SrAu2GeSe4 [I222]
functional: r2SCAN+rVV10
incompressibility: 33 GPa